Computed values

Crystal	Theory	Remark	Result
In0.125Al0.625Ga0.25N/Ga0.75In0.25N heterostructure on a (0001) GaN substrate	HSE06 with spin–orbit coupling	this method failed a lab check: barrier for holes	hole barrier from the first layer into the second -0.517 eV
orthorhombic Ca3SiO(110)/orthorhombic Pb3O4(110) interface	r²SCAN+rVV10	-	work of separation 1.77 J/m²; shortest distance across 1.68 Å; interface dipole -1.18 eV